- ScNbO4 (scandium orthoniobate) in I41/a: DFT-PBEsol (remark: doubtful: it includes the strain energy of another functional's geometry) energy of formation -3.17 eV per atom